Calculated properties

LaCoPt in Imma
functional: PBEsol
ΔE<sub>f</sub>: -0.51 eV atom⁻¹

γ-MoC in P-6m2
functional: optB88-vdW
remark: doubtful: it includes the strain energy of another functional's geometry
ΔE<sub>f</sub>: -0.26 eV atom⁻¹
observed: formation enthalpy = -8.4 kJ/mol, or -0.0435 eV/atom (simple hexagonal, 298 K)

TaNbB<sub>3</sub> in Amm2, superlattice period 1 + 1
functional: LAK
remark: doubtful: it includes the strain energy of another functional's geometry
ΔE<sub>f</sub>: -0.78 eV atom⁻¹

sodium titanium disulfide in P-3m1
functional: LDA
remark: doubtful: it includes the strain energy of another functional's geometry
ΔE<sub>f</sub>: -1.51 eV atom⁻¹

AgIn<sub>3</sub>As<sub>2</sub>Se<sub>2</sub> in P-4m2
functional: PBEsol
ΔE<sub>f</sub>: -0.28 eV atom⁻¹

Pb<sub>2</sub>CdSnSe<sub>2</sub>S<sub>2</sub> in Pm, superlattice period 3 + 3
functional: LDA
remark: doubtful: it includes the strain energy of another functional's geometry
ΔE<sub>f</sub>: -0.57 eV atom⁻¹

Ir<sub>4</sub>In<sub>3</sub>Pb<sub>3</sub> in P2/c, superlattice period 2 + 2
functional: HSE06
ΔE<sub>f</sub>: -0.02 eV atom⁻¹

Co<sub>2</sub>Cu in I4/mmm
functional: r2SCAN
remark: doubtful: it includes the strain energy of another functional's geometry
ΔE<sub>f</sub>: 0.12 eV atom⁻¹

VWB<sub>4</sub> in Pmmm, superlattice period 1 + 1
functional: LDA
remark: doubtful: it includes the strain energy of another functional's geometry
ΔE<sub>f</sub>: -0.47 eV atom⁻¹

Pb2Mg2Sn2Te3Se3 in Pm, 1 + 1 superlattice
functional: LDA
remark: doubtful: it includes the strain energy of another functional's geometry
ΔE<sub>f</sub>: -0.55 eV atom⁻¹

Ce<sub>2</sub>Co<sub>2</sub>SiGeH<sub>2</sub> in P4mm, superlattice period 1 + 1
functional: r2SCAN
ΔE<sub>f</sub>: -0.66 eV atom⁻¹

AgLaPd2Al2 in P-3m1
functional: r2SCAN+SOC
ΔE<sub>f</sub>: -0.69 eV atom⁻¹

HfMn<sub>2</sub>AsP in Pmmn, superlattice period 2 + 2
functional: OFR2
remark: doubtful: it includes the strain energy of another functional's geometry
ΔE<sub>f</sub>: -0.52 eV atom⁻¹

TiNbC in P-3m1, 4 + 4 superlattice
functional: MACE-MPA-0 (machine-learned potential)
ΔE<sub>f</sub>: -0.59 eV atom⁻¹

AuInGeS4 in I-4
functional: SevenNet-l3i5 (machine-learned potential)
ΔE<sub>f</sub>: -0.28 eV atom⁻¹

ordered Hf<sub>0.5</sub>Ti<sub>0.5</sub>Ir in P4/mmm, superlattice period 1 + 1
functional: optB88-vdW
ΔE<sub>f</sub>: -0.92 eV atom⁻¹

RbKNb<sub>2</sub>O<sub>6</sub> in Amm2, superlattice period 2 + 2
functional: r2SCAN
ΔE<sub>f</sub>: -2.79 eV atom⁻¹

VFe<sub>2</sub>Ni<sub>2</sub> in C2/m
functional: MACE-MPA-0 (machine-learned potential)
remark: not the ground state
ΔE<sub>f</sub>: -0.09 eV atom⁻¹

Pt<sub>2</sub>Cu<sub>3</sub>Ag<sub>3</sub> in R-3m, superlattice period 2 + 2
functional: PBEsol
ΔE<sub>f</sub>: 0.00 eV atom⁻¹

TiCuAu in P6/mmm, superlattice period 1 + 1
functional: r2SCAN
ΔE<sub>f</sub>: -0.18 eV atom⁻¹

A15 V3Pt in Pm-3n
functional: rev-vdW-DF2
remark: doubtful: it includes the strain energy of another functional's geometry
ΔE<sub>f</sub>: -0.45 eV atom⁻¹

ScCoZn in Imma
functional: WC
remark: doubtful: it includes the strain energy of another functional's geometry
ΔE<sub>f</sub>: -0.38 eV atom⁻¹

Sr<sub>2</sub>SiGeO<sub>6</sub> in P4/mmm, superlattice period 1 + 1
functional: PBEsol
ΔE<sub>f</sub>: -2.63 eV atom⁻¹

NiGe2 in Fm-3m
functional: LDA
ΔE<sub>f</sub>: -0.25 eV atom⁻¹